Computed values

| crystal | space group | system | functional | remark | result |
|---|---|---|---|---|---|
| brownmillerite Sr2In2O5 | Ima2 | self-trapped hole (STH) | DFT (r2SCAN) | no self-trapped carrier was found | energy gain upon self-trapping 0.00 eV |
| Li4Ca(BO3)2 | Pnnm | calcium-on-lithium antisite, site 4g at 0.17 0.45 0 | r2SCAN with HSE06 band edges | - | donor level (+1/0) above Ev 5.64 eV; donor level (+1/0) below Ec 1.04 eV; acceptor level (0/-1) above Ev 5.78 eV; acceptor level (0/-1) below Ec 0.91 eV |
| Sr3GeO5 | P4/ncc | germanium vacancy defect | r2SCAN with HSE06 band edges | - | double acceptor level (-1/-2) above Ev 1.92 eV; double acceptor level (-1/-2) below Ec 2.71 eV; triple acceptor level (-2/-3) above Ev 2.41 eV; triple acceptor level (-2/-3) below Ec 2.21 eV; transition level (-3/-4) above Ev 2.57 eV; transition level (-3/-4) below Ec 2.05 eV |
| CuTiPSe5 | P-1 | As on Se's site, site 2i at 0.09 0.08 0.29 | r2SCAN+rVV10 with HSE06 band edges | further charges may be stable | number of unpaired electrons per defect of charge +1 0.00; number of unpaired electrons per defect of charge 0 1 |